A Hf dopant on a Ta site in Ba2O6TaTi [No. 225] (on 1 of 4 sublattice sites) was studied in HSE06, where its N(E) within ~0.4 eV of EF equals 0.181 states/eV per atom.
Pt substituting for Ni in Mg2Ni3B [R-3m] (1 in 12) was studied in LDA, where its N(E) within ~0.4 eV of EF equals 0.460 states/eV per atom.
ordered FeNi5As0.5P0.5 [No. 139] was studied in HSE06, where its N(E) within ~0.4 eV of EF equals 0.208 states/eV per atom, its spin polarization near the Fermi level equals -7.89 % and its maximum atom-resolved spin moment equals 3.595 μ_B.
Within r2SCAN, Ir2Sc3Sn [No. 123] is found to have a N(E) within ~0.4 eV of EF of 0.413 states/eV per atom.
Within HSEsol+SOC, perovskite NaO3Os is found to have a N(E) within ~0.4 eV of EF of 0.346 states/eV per atom.
Pb substituting for Si (site 2 of 9) in GeSi9C2 [Pmm2] (1 in 36) was studied in HSE06, where its N(E) within ~0.4 eV of EF equals 0.032 states/eV per atom.
Within HISS, Eu substituting for Ba in Ba2Zn2SiSn [P-6m2] (1 in 8) is found to have a N(E) within ~0.4 eV of EF of 0.220 states/eV per atom, a spin polarization near the Fermi level of 6.96 %, a net spin magnetic moment per cell of 7.045 μ_B and a maximum atom-resolved spin moment of 7.008 μ_B.
Within BEEF-vdW, Au2InSr [No. 194] is found to have a N(E) within ~0.4 eV of EF of 0.476 states/eV per atom.
A Sr dopant on a Ca site in CaPt3Sc2 [No. 123] (on 1 of 4 sublattice sites) was studied in PBEsol, where its N(E) within ~0.4 eV of EF equals 0.507 states/eV per atom.
Within PBEsol, a neutral Mo-on-Ta antisite defect (site 1 of 2) in Mo5Ta3 [No. 65] (calculated in a cell of 32 atoms) is found to have a N(E) within ~0.4 eV of EF of 0.544 states/eV per atom.
Within LDA, a neutral Sc-on-Hf antisite in ScHf2B6 [P-31m] (27-atom cell) (remark: doubtful) is found to have a N(E) within ~0.4 eV of EF of 0.211 states/eV per atom.
MoSi4TaTi2 [No. 25] was studied in HSE06, where its N(E) within ~0.4 eV of EF equals 0.341 states/eV per atom.
Within HSEsol, Al4CoCu4NiPt2Ta4 [No. 121] is found to have a N(E) within ~0.4 eV of EF of 0.276 states/eV per atom and a Ta2PtNiCu2Al2–Ta2PtCoCu2Al2 mixing energy (P-4m2 endmembers as reference) of -0.404 meV per atom.
Pt2InS3 [P-3m1] was studied in r2SCAN, where its N(E) within ~0.4 eV of EF equals 0.292 states/eV per atom.
Within LDA, an Ag dopant on a Pt site in BPtRh2Sc [No. 10] (on 1 of 6 sublattice sites) is found to have a N(E) within ~0.4 eV of EF of 0.309 states/eV per atom.
Cu4MgTi [No. 216] was studied in HISS, where its N(E) within ~0.4 eV of EF equals 0.434 states/eV per atom.
AlGaHf4S [No. 2] was studied in optB88-vdW, where its N(E) within ~0.4 eV of EF equals 0.627 states/eV per atom.
Within r2SCAN, a Zr dopant on a Sc site in B6Sc2Ti [No. 162] (on 1 of 12 sublattice sites) is found to have a N(E) within ~0.4 eV of EF of 0.247 states/eV per atom.
A Ni dopant on a Rh site (site 2 of 3) in As3GaLa2Rh4 [No. 21] (on 1 of 12 sublattice sites) was studied in r2SCAN+SOC, where its N(E) within ~0.4 eV of EF equals 0.607 states/eV per atom.
A neutral missing Se atom (site 3 of 4) in Hf3Se8Ta [No. 164] (calculated in a cell of 36 atoms) was studied in rev-vdW-DF2, where its N(E) within ~0.4 eV of EF equals 0.405 states/eV per atom.
InLa3Mg2 [No. 12] was studied in HSE06, where its N(E) within ~0.4 eV of EF equals 0.793 states/eV per atom.
Nb5PdTa2 [No. 139] was studied in HISS, where its N(E) within ~0.4 eV of EF equals 0.793 states/eV per atom.
Within r2SCAN+rVV10, an Y dopant on a Mn site in Co2GeMn [No. 225] (on 1 of 8 sublattice sites) is found to have a N(E) within ~0.4 eV of EF of 0.378 states/eV per atom, a spin polarization near the Fermi level of 54.77 %, a net spin magnetic moment per cell of 36.17 μ_B and a maximum atom-resolved spin moment of 3.355 μ_B.
A neutral Mg-on-Zn antisite defect (site 3 of 3) in MgPd6Zn5 [No. 65] (calculated in a cell of 36 atoms) was studied in HSEsol, where its N(E) within ~0.4 eV of EF equals 0.195 states/eV per atom.
Ga8Pd4Y [No. 12] was studied in HSE06, where its N(E) within ~0.4 eV of EF equals 0.256 states/eV per atom.
ordered In3Se0.25S0.75 [No. 166] was studied in r2SCAN+rVV10, where its N(E) within ~0.4 eV of EF equals 0.349 states/eV per atom.
Within r2SCAN, a Nb dopant on a Ta site (site 1 of 3) in C2MoTa [No. 143] (on 1 of 9 sublattice sites) is found to have a N(E) within ~0.4 eV of EF of 0.297 states/eV per atom.
Within HISS, a Ti dopant on a Si site in tantalum disilicide [No. 151] (on 1 of 18 sublattice sites) is found to have a N(E) within ~0.4 eV of EF of 0.238 states/eV per atom.
A Pd dopant on a Pt site in In3PtY4 [No. 123] (on 1 of 4 sublattice sites) was studied in PBEsol, where its N(E) within ~0.4 eV of EF equals 0.635 states/eV per atom.
A neutral missing Ga atom (5-fold site) in Ga2SnSrZn [No. 44] (calculated in a cell of 25 atoms) was studied in r2SCAN, where its N(E) within ~0.4 eV of EF equals 0.285 states/eV per atom.
Pd2Ni2GeTi [P4mm] was studied in LDA (remark: doubtful: the average over energy may be far from the value at the Fermi level itself, and can even change the other way), where its N(E) within ~0.4 eV of EF equals 0.551 states/eV per atom.
Within PBEsol, C8HfSi4TaW2 [No. 8] is found to have a N(E) within ~0.4 eV of EF of 0.330 states/eV per atom and a HfWSi2C4–TaWSi2C4 mixing energy (P3m1 endmembers as reference) of -1.135 meV per atom.